First-principles data

When Hf$_{4}$N$_{3}$ (11$\bar{2}$0) in No. 160 (6.4 Å thick film) is calculated with DFT-r2SCAN (remark: doubtful: it includes the strain energy of another functional's geometry), the E$_{surf}$ is 2.6 J/m2.

We ran DFT-PBE on AgCoSi$_{4}$ (11$\bar{2}$0) in No. 166 (7.6 Å thick film) (remark: doubtful: it includes the strain energy of another functional's geometry) and found that its E$_{surf}$ is 0.9 J/m2.

We ran DFT-PBE on TiCu$_{2}$Co (110) in No. 99 (8.6 Å thick film) (remark: doubtful: it includes the strain energy of another functional's geometry) and found that its E$_{surf}$ is 1.7 J/m2.

We ran SevenNet-l3i5+D3(BJ) (machine-learned potential) on the (110) surface of chalcopyrite CuInSe2 in I-42d (8.3 Å film) and found that its E$_{surf}$ is 0.6 J/m2.

We ran MACE-MPA-0 (machine-learned potential) on the (100) surface of TaVN2 in Imm2 (8.5 Å film) and found that its E$_{surf}$ is 2.0 J/m2.

When In$_{2}$ScYN$_{4}$ (11$\bar{2}$0) in No. 166 (8.3 Å thick film) is calculated with DFT-PBEsol, the E$_{surf}$ is 2.1 J/m2.

We ran PET-OMat-S (machine-learned potential) on Al$_{2}$GaInSb$_{4}$ (010) in No. 8 (11.0 Å thick film) and found that its E$_{surf}$ is 0.5 J/m2.

When the (010) facet of iron sulfarsenide (FeAsS) in No. 14 (5.6 Å thick film) is calculated with r²SCAN+rVV10 (remark: doubtful: it includes the strain energy of another functional's geometry), the E$_{surf}$ is 1.5 J/m2.

When the (100) facet of tantalum diarsenide (TaAs$_{2}$) in No. 12 (12.3 Å thick film) is calculated with DFT-PBE, the E$_{surf}$ is 1.5 J/m2.

When NbTi$_{2}$ZrN$_{4}$ (11$\bar{2}$0) in No. 160 (4.6 Å thick film) is calculated with DFT-PBE (remark: doubtful: it includes the strain energy of another functional's geometry), the E$_{surf}$ is 2.5 J/m2.

We ran PET-OMat-S (machine-learned potential) on IrMnSi (010) in No. 62 (7.7 Å thick film) and found that its E$_{surf}$ is 2.2 J/m2.

We ran DFT (LDA) on Nb$_{2}$Ta$_{2}$BC (10$\bar{1}$0) in No. 164 (10.8 Å thick film) and found that its E$_{surf}$ is 3.5 J/m2.